Calculated properties

crystal	system	method	remark	result
ligand dissociation step Ru[C(CH2)3](CO)3(ad) → Ru(CO)3(ad) + C(CH2)3(ad) at the (10-15) face of Ru	tmm: trimethylenemethane	optB88-vdW//rev-vdW-DF2	this method puts whole depositions too far uphill	reaction energy (each species adsorbed separately) -0.87 eV
gas-phase dissociative electron attachment e⁻ + SiMe3(NiPr2) → SiMe2(NiPr2)⁻ + CH3	-	ωB97M-V//ωB97X-D3(BJ)	not checked against measurements	thermochemical threshold energy at 0 K 2.93 eV
the reactant complex of the gas-phase reaction MoCl5 + Si(CH3)(OSiH3)3 → Mo(CH3)Cl4 + SiCl(OSiH3)3	doublet; second reactant: a molecular model of a methyl; surface modeled: a low-k organosilicate	ωB97X-D3(BJ)	-	entropy at 298 K and 1 bar relative to the separated reactants -206.0 J/(mol K); Mo-O distance (additional bond between the two reactants) 2.29 Å; Mo-O Mayer bond order (additional bond between the two reactants) 0.23; total Hirshfeld charge on the first reactant's atoms 0.01 e; net spin population on the first reactant's atoms 0.98
zinc blende SiC	Fe_Si center	G₀W₀@r²SCAN + r²SCAN relaxation energies	less sure for a partly filled d or f shell; not converged with the cell's size; not checked against measurements	transition level above valence band (+1/0) 1.02 eV
OH-covered Cu2O(100) (5.6 bridging OH per nm²), a model for native Cu oxide	reaction O-H* + AlMe2(OiPr) → O-AlMe2* + iPrOH (AlMe2(OiPr) = isopropoxodimethylaluminium), 1.43 nm² surface unit cell	r²SCAN+rVV10	-	Bader charge of the reacting H atom at the transition state 0.61 e; Bader charge of the reacting Al atom at the transition state 2.45 e
amorphous phase of In-Ga-Zn-O with 1:1:2 cation stoichiometry	O atom (bonded to 1 In, 1 Ga and 1 Zn; 2.53 Å from the defect) at an O vacancy (charge 0; the missing O was bonded to 1 In, 1 Ga and 1 Zn; nearest metals Ga at 1.4 Å, In at 1.8 Å, Zn at 2.4 Å, Zn at 3.2 Å and Zn at 3.3 Å)	LAK on r²SCAN geometries	such values missed their lab check; a learned potential made the glass	quadrupole coupling C_Q of ¹⁷O 4.72 MHz
amorphous phase of In-Ga-Zn-O with 2:1:2 cation stoichiometry	Ga atom (bonded to 4 O; 3.52 Å from the defect) at interstitial H (charge -1; as a hydroxyl; nearest metals Ga at 2.5 Å, Ga at 2.6 Å, Zn at 2.7 Å, Zn at 2.7 Å and Zn at 3.0 Å)	HSE06 on r²SCAN geometries	such values missed their lab check; a learned potential made the glass; it may ionize in a larger cell; metals trap two of the electrons, and in HSE06 such forms are almost never as stable as charge +1; includes a lasting rearrangement of the glass	quadrupole coupling C_Q of ⁷¹Ga -16.6 MHz
free-standing MoSi2N4 monolayer with an O adatom	-	DFT-HSE06	not checked against measurements	formation energy when neutral (from O2 gas) 1.49 eV